Formula, Symmetry, System, Theory, Result
α-aluminum(III) oxide, -, "magnesium-for-aluminum substitution neighboring a carbon-for-oxygen substitution, charge -1, spin 1, about C1 symmetry, nucleus: Al with 5 O at 1.85 to 1.99 Å and 1 C at 2.07 Å, 2.07 Å from the atom with the most spin", DD-PBE0 on HSE06 geometries, ²⁷Al quadrupolar coupling constant -3.63 MHz; Voronoi atomic spin population ρ 0.064 electrons
wurtzite aluminium nitride, No. 186, "chromium-for-aluminum substitution, charge -1, spin 2, about C3v symmetry, nucleus: Al with 4 N at 1.86 to 1.91 Å, 3.08 Å from the atom with the most spin, mean of 3 alike", HSE06 hybrid DFT, ²⁷Al quadrupolar coupling constant -3.91 MHz; ηQ 0.85; Voronoi atomic spin population ρ 0.010 electrons; integrated s spin density inside the atomic PAW sphere 0.002 electrons; net p-electron spin within the atom's projector augmented-wave sphere 0.003 electrons; Nd↑ − Nd↓ in the atom's PAW sphere 0.001 electrons